In3S4 in Cmmm by DFT-PBEsol → bulk modulus 58 GPa
Rb₃CoH₆ in Fm3̄m, #225 by MS2 → mean electron mass 0.79 m_e